## Ta9Na8N18 (space group C2/m, No. 12)
r²SCAN results
theoretical density: 7.95 g/cm3
signed distance to the hull of all other phases (positive above): 57 meV per atom
DOS at the Fermi level: 0.20 per eV per atom

## Nb8Ba5TlKO26 (space group P2, No. 3)
r²SCAN results
E_f: -2.97 eV atom⁻¹

## nevskite (BiSe)
r2SCAN+D4 results
E_f: -0.36 eV atom⁻¹
lab value: formation enthalpy -48.1 kJ/mol (298.15 K, direct synthesis calorimetry)

## CsB4O6 (space group Pbam, No. 55)
r²SCAN results
E_f: -2.41 eV atom⁻¹

## Cd3Zn (space group P63/mmc)
r2SCAN+rVV10 results
theoretical density: 8.45 g/cm3
signed distance to the hull of all other phases (positive above): 55 meV per atom
atomization energy per atom: 1.36 eV atom⁻¹
DOS at the Fermi level: 0.22 per eV per atom

## Hf7Ca3C7O3 (space group P4/mmm, No. 123)
r²SCAN results
average volume per atom: 12.8 Å^3/atom

## VMnP (space group Pnma), (210) surface
r2SCAN+rVV10 results
E_vac − E_F: 4.53 eV

## GaAlGeSiSe2 (space group R-3m)
r2SCAN+rVV10 results
average volume per atom: 23.7 Å^3/atom

## In3ScO6 (space group R-3, No. 148), H interstitial (H_i)
r2SCAN, against HSE06's band edges results
E_f(H_i⁺) at the VBM referenced to H2(g): -1.90 eV

## CsHf12Ga3C6Bi6 (space group P-62m, No. 189)
a learned potential, on slabs that it relaxed and DFT didn't results
area-weighted surface energy of the Wulff shape (MLIP-relaxed slabs, no DFT relaxation): 0.59 J/m²
fractional contribution of the dominant facet family to the Wulff surface area, using MLFF-relaxed rather than DFT-relaxed slabs: 71 %
equilibrium morphology flatness from MLFF-optimised slabs without DFT re-optimisation: 4.59
equilibrium morphology elongation (slabs optimised with an ML potential, not with DFT): 1
equilibrium morphology sphericity (slabs optimised by ML potential, not by DFT): 0.63

## Pt2TlSe3 (space group P-3m1, No. 164)
r²SCAN results
theoretical density: 9.51 g/cm3
signed distance to the hull of all other phases (positive above): -61 meV per atom
atomization energy per atom: 4.02 eV atom⁻¹

## Pt9Sc7Ca3 (space group R3m, No. 160)
r²SCAN results
average volume per atom: 19.5 Å^3/atom